First-principles data

- one Si atom on free-standing graphene with a four-atom hole (one C and its three neighbours): r²SCAN+rVV10 (remark: barely checked against measurements) binding energy (at its deepest site, against the free atom, positive if bound) 4.29 eV, energy relative to an adatom on the pristine sheet (at its deepest site) -3.72 eV